Calculated properties

Ga2PAs [Pmn21], (100) surface, 7.9 Å film by MS2 (remark: doubtful: it includes the strain energy of another functional's geometry) → surface energy per unit area 0.67 J/m2
PbSnSSe [R3m, No. 160], (11-20)-oriented surface, 4.3 Å film by LDA → surface energy per unit area 0.32 J/m2
Ga2AlAs3 [P3m1, No. 156], (11-20)-oriented surface, 10.2 Å film by PBE+D3(BJ) (remark: doubtful: it includes the strain energy of another functional's geometry) → surface energy per unit area 0.85 J/m2
iron diantimonide [Pnnm, No. 58], (010)-oriented surface, 16.1 Å film by PBE (remark: doubtful: it includes the strain energy of another functional's geometry) → surface energy per unit area 1.04 J/m2
tetragonal lanthanum carbide [I4/mmm, No. 139], (001)-oriented surface, 16.3 Å film by PET-OMat-S (machine-learned potential) → surface energy per unit area 0.88 J/m2
NiCu3 [R-3m, No. 166], (11-20)-oriented surface, 3.7 Å film by SevenNet-0 (machine-learned potential) → surface energy per unit area 1.71 J/m2
GaAl4As5 [Cm, No. 8], (010)-oriented surface, 6.0 Å film by PBEsol → surface energy per unit area 0.84 J/m2
CoNi [P4/mmm, No. 123], (110)-oriented surface, 6.9 Å film by MEAM (force field) → surface energy per unit area 1.98 J/m2
2H-gallium(III) antimonide, (10-10)-oriented surface, 7.5 Å film by WC (remark: doubtful: it includes the strain energy of another functional's geometry) → surface energy per unit area 0.46 J/m2
CdSnSb2 [R3m], (11-20) surface, 7.1 Å film by PET-OMAD-S (machine-learned potential) → surface energy per unit area 0.38 J/m2
ferroelectric sodium nitrite, (100)-oriented surface, 8.9 Å film by PBEsol → surface energy per unit area 0.19 J/m2
CoCu [P2/m], (001) surface, 14.2 Å film by PBEsol → surface energy per unit area 1.97 J/m2
GaAl4P5 [Imm2], (100) surface, 5.8 Å film by PBEsol → surface energy per unit area 1.04 J/m2
HfZrN2 [P-6m2], (11-20) surface, 4.7 Å film by PET-OMAD-S (machine-learned potential) → surface energy per unit area 2.55 J/m2
ReSTe [F-43m, No. 216], (001)-oriented surface, 15.0 Å film by LDA (remark: doubtful: it includes the strain energy of another functional's geometry) → surface energy per unit area 0.83 J/m2
Co2GeSi [P21, No. 4], (100)-oriented surface, 13.6 Å film by LDA (remark: doubtful: it includes the strain energy of another functional's geometry) → surface energy per unit area 1.94 J/m2
MgMnGe [P4/nmm, No. 129], (001)-oriented surface, 6.4 Å film by PBEsol → surface energy per unit area 0.92 J/m2
pyrite-type gold diantimonide, (001)-oriented surface, 10.2 Å film by r2SCAN+D4 (remark: doubtful: it includes the strain energy of another functional's geometry) → surface energy per unit area 0.49 J/m2
rutile (titanium(IV) oxide), (100)-oriented surface, 9.2 Å film by rigid-ion Morse (force field) → surface energy per unit area 1.85 J/m2; vs observed: TiO2 (rutile, P42/mnm): mean surface energy 2.2 J/m² (surface enthalpy)
Mn2SeTe [R3m, No. 160], (11-20)-oriented surface, 6.3 Å film by PET-OMat-S (machine-learned potential) (remark: not the ground state) → surface energy per unit area 0.32 J/m2
Zn2SSe [R3m], (11-20) surface, 4.0 Å film by LDA → surface energy per unit area 0.58 J/m2
beta-Ag2Te [P21/c], (001) surface, 11.6 Å film by RPBE (remark: doubtful: it includes the strain energy of another functional's geometry) → surface energy per unit area 0.35 J/m2
CsCl-type caesium iodide, (110)-oriented surface, 19.1 Å film by PBEsol → surface energy per unit area 0.13 J/m2
FePd3 [Pmmm], (110) surface, 4.5 Å film by PBE → surface energy per unit area 1.40 J/m2
MnCoB4 [Pmm2], (110) surface, 9.4 Å film by LDA (remark: doubtful: it includes the strain energy of another functional's geometry) → surface energy per unit area 2.76 J/m2
gallium monoarsenide, (110)-oriented surface, 12.2 Å film by LDA → surface energy per unit area 0.81 J/m2; vs observed: surface energy 0.86 J/m² (zinc-blende, (110) face)
Si2CGe [R3m, No. 160], (11-20)-oriented surface, 6.9 Å film by PBEsol (remark: doubtful: it includes the strain energy of another functional's geometry) → surface energy per unit area 0.74 J/m2
Cu2Sb [P4/nmm], (100) surface, 8.1 Å film by PBE → surface energy per unit area 0.77 J/m2
CuInPI [R3m], (11-20) surface, 6.2 Å film by MACE-MPA-0 (machine-learned potential) → surface energy per unit area 0.31 J/m2
Ta2NbGe3Si3 [C2, No. 5], (001)-oriented surface, 6.7 Å film by MACE-MPA-0 (machine-learned potential) → surface energy per unit area 1.61 J/m2
AlGaAs2 [P4/mmm], (110) surface, 8.0 Å film by PET-OMat-S (machine-learned potential) → surface energy per unit area 0.41 J/m2
L10 NiFe, (110)-oriented surface, 8.9 Å film by EAM (force field) → surface energy per unit area 1.90 J/m2